Simulation summary

Calculations on monoclinic VWRh$_{4}$ (P2/m) with PET-MAD-S 1.6 (machine-learned potential) yield an energy of mixing from WRh2 and VRh2 in the I4/mmm structure of 9.663 meV/atom.